First-principles data

Q: What does r2SCAN+rVV10 give for the reaction O-H* + BCl3 → O-BCl2* + HCl (first ligand exchange) on amorphous InGaZnO₄ with 6.9 × 10¹⁴ OH groups/cm² (1.16 nm² cell) (remark: one patch of a glass that a learned potential made; other bonds change too; the saddle covers only part of the step)?
A: The zero-point correction to the activation barrier (from the adsorbed state) is 0.02 eV and the zero-point correction to the transition-state energy (relative to the separated reactants) is 0.04 eV.

Q: What does PBEsol ΔSCF on r2SCAN+rVV10 geometries give for an N atom (in a molecule with no bond to the surface; bonded to 2 H and N; accepting 2 H bonds from O; one of 2 alike) of intact adsorbed N2H4 on a-SiO₂ with OH coverage of 4.1 nm⁻² (coverage 0.69 per nm²) (remark: its lab check passed, but had no case like this; one small patch, and a learned potential made the glass; the surface is metastable, as it has a lower form)?
A: The core-level N 1s binding energy (from the vacuum level of the adsorbate-free surface, calibrated to one measured line) is 407.03 eV.